L10 PtV, -1% isotropic strain within the (001) plane
functional: PET-OMat-S (machine-learned potential)
minimum optical phonon frequency ω_min at the Γ point (imaginary modes negative): 168.3 cm-1